DFT results

Calculations on Nb5Pd4Si4 (I4/m) with r²SCAN yield an unscreened plasma energy of the conduction electrons of 2.75 eV, a minimum Drude plasma frequency over polarization directions of 2.67 eV, an energy of the lowest plasmon mode of 19.47 eV, a solar absorptance of an opaque sample of 43 %, a daylight transmission at 10 nm thickness of 23 % and a hyperbolic bandwidth of 0.00 eV.
Calculations on PdPt3Ta (C2/c) with r²SCAN yield a DOS at EF of 0.69 per eV per atom.
With r2SCAN+U, we obtain for NiO2Se (P1) a splitting between the top valence band and the next same-spin band of 0.47 eV.
With r²SCAN, we obtain for GeSiTa2Y2 (P4mm) an unscreened plasma energy of the conduction electrons of 3.48 eV, a minimum Drude plasma frequency over polarization directions of 2.02 eV, an energy of the lowest plasmon mode of 16.75 eV, a solar absorptance of an opaque sample of 51 %, a daylight transmission at 10 nm thickness of 26 % and a hyperbolic bandwidth of 0.00 eV.